DFT results

* otherwise H-covered Si(001)-2×1, band of the antisymmetric Ge-H stretch of GeH3 bonded to Si (4 modes per cell) at the reacting site after the step Ge2H6(g) → GeH3* + GeH3* (at the two atoms of one dimer (bare Si and bare Si)), 2.4 nm² cell: PBEsol (remark: not checked against measurements; the product may have lower forms; rough, from few k-points) in-plane infrared intensity I_x + I_y per cell 540 km/mol